Simulation summary

zinc-blende gallium monoarsenide, oxygen-for-arsenic substitution neighboring a gallium vacancy defect (OAs–VGa), -2 charge state, C_3v configuration by DFT (r2SCAN) (remark: the cell may be too small) => mean distance from O to 3 Ga neighbours (for the defect's O, 64-site cell, one k-point) 2.014 Å, net spin moment 0 μB